Calculated properties

## NiAuIn4(101) (space group P4/mmm), t_film = 7.3 Å
HSE06 results
calculated VBM–CBM gap: 0.00 eV

## BaPtAuBiSb(010) (space group P2_1/m), t_film = 7.2 Å
HSE06 results
work function φ: 3.88 eV